DFT results

Task: estimate the HSE06 result for the Mn_i–B_Si center in diamond cubic Si (Fd-3m, No. 227) (charge 0, spin 2, about Cs symmetry, nucleus: Si with 1 B at 2.08 Å and 3 Si at 2.39 Å, 4.32 Å from the atom with the most spin).
Answer: net unpaired spin inside the atomic Voronoi polyhedron 0.006 electrons, site-projected net spin of s character (PAW sphere) 0.004 electrons, p-orbital spin population in the atom's PAW sphere 0.001 electrons and N_d↑ − N_d↓ in the atom's PAW sphere 0.001 electrons

Task: estimate the DD-PBE0 on HSE06 geometries result for a Cu_Si center in 4H-CSi (4H polytype, charge +1, spin 1, on the hexagonal site of Si, about C1 symmetry, nucleus: Si with 4 C at 1.88 to 1.89 Å, 1.88 Å from the atom with the most spin).
Answer: net unpaired spin inside the atomic Voronoi polyhedron 0.007 electrons

Q: What does r2SCAN on HSE06 geometries give for Sn on Hf's site next to a vacancy of O in monoclinic HfO2 (P21/c) (charge -1, spin 1/2, on the O site with 3 Hf at a mean 2.08 Å, about C1 symmetry, nucleus: Hf with 6 O at 2.03 to 2.19 Å, 3.4 Å from the atom with the most spin)?
A: The net unpaired spin inside the atomic Voronoi polyhedron is 0.102 electrons.